Computed values

formula  space group  case  theory  result
GdKSe2  #166  using the GdTlSe2 cell parameters  DFT (PBEsol)  polycrystalline shear modulus in the Voigt-Reuss-Hill approximation 24.34 GPa; Young's modulus (Voigt–Reuss–Hill average) 60.86 GPa; elastic modulus C11 79.98 GPa; elastic modulus C12 22.88 GPa; elastic modulus C13 24.16 GPa; elastic modulus C33 64.41 GPa
Ti15Al6Bi2As  #69  -  PET-MAD-S 1.6 (machine-learned potential)  polycrystalline shear modulus in the Voigt-Reuss-Hill approximation 49.32 GPa; Young's modulus (Voigt–Reuss–Hill average) 128.1 GPa; VRH Poisson's ratio 0.298; polycrystalline longitudinal sound velocity 5.539 km s⁻¹; polycrystalline shear wave velocity 2.970 km s⁻¹; elastic-constant Debye temperature T_D 384.1 K